Calculated properties

crystal & space group & case & functional & remark & result \\
\hline
tetragonal AuFeI4 & I-4 & - & r2SCAN & not the ground state & lowest zone-center optical phonon frequency (negative if imaginary) 22.67 cm-1 \\
monoclinic SnPb3Cl8 & Cm & - & SevenNet-l3i5 (machine-learned potential) & - & atomic volume 30.7 Å³ per atom \\
orthorhombic LuAuOS & Cmme & - & r2SCAN+D3(BJ) & - & atomic volume 16.8 Å³ per atom \\
trigonal Y3Zn2Ga & P-3m1 & - & PBEsol & - & near-Fermi-level density of states (DOS, window half-width ≈ 0.2 eV) 0.918 states/eV per atom; Hill shear modulus 39.12 GPa; polycrystalline Young's modulus (Hill) 98.83 GPa; single-crystal elastic constant C11 133.0 GPa; single-crystal elastic constant C12 43.86 GPa; single-crystal elastic constant C13 32.81 GPa \\
trigonal Ru3IrNi2 & P3m1 & - & BEEF-vdW & - & atomic volume 13.3 Å³ per atom \\
KAg2YCl6 & R-3 & on the lattice of KAg2BiCl6 & HSE06 & - & calculated E_gap 4.71 eV \\
tetragonal TiPt5P & P4/mmm & - & LDA (VWN) & - & near-Fermi-level density of states (DOS, window half-width ≈ 0.2 eV) 0.617 states/eV per atom \\
In4Cu4BiSb3 & P-43m & - & r2SCAN & - & heat of formation 0.04 eV atom⁻¹ \\
monoclinic CaAs2 & P2_1/m & - & MACE-MPA-0 (machine-learned potential) & without LO-TO splitting & maximum zone-center phonon frequency (no LO-TO splitting) 188 cm-1 \\
monoclinic CuSbTe & C2/c & - & PBEsol & - & Hill shear modulus 20.80 GPa; polycrystalline Young's modulus (Hill) 53.54 GPa; Voigt-Reuss-Hill Poisson ratio ν_VRH 0.287; vL (polycrystal) 3.051 km/s; polycrystalline shear wave velocity 1.669 km/s; Debye temperature ΘD from the average sound velocity 194.3 K \\
tetragonal MgTaIr2 & P4/mmm & - & PBEsol & - & lowest zone-center optical phonon frequency (negative if imaginary) 88.87 cm-1 \\
monoclinic ordered Ba0.5Sr1.5MgAs2 & Cm & - & MACE-MPA-0 (machine-learned potential) & - & atomic volume 30.1 Å³ per atom \\